Computed values

Q: What does DFT-PBE give for Ba3Nb2O9Sr in P-3m1 ((0001) plane strained biaxially by +3%, remaining dimensions unchanged)?
A: The theoretical energy gap is 2.74 eV.